wurtzite GaN (space group P63mc), Mo migration by the interstitial mechanism, path: the lowest for long-range travel within one plane, charge +2 by HSE06 (remark: a rival form or path lies close; a loosely converged saddle; not checked against measurements) -> migration volume (positive if pressure raises the barrier) 5.1 Å³
clean Ru(0001), C atom (in C2H6N; bonded to 3 H and N; C-N 1.45 Å) of the adsorbed product of the step Ta(NMe2)5 → Ta(NMe2)4* + NMe2*, coverage 0.99 per nm² by PBEsol ΔSCF on r2SCAN+rVV10 geometries (remark: not checked against measurements; the product may have lower forms) -> C 1s XPS chemical shift vs. C bonded to 3 H and N in gas-phase Ta[N(CH3)2]5 (adsorbate-free surface work function added) 0.18 eV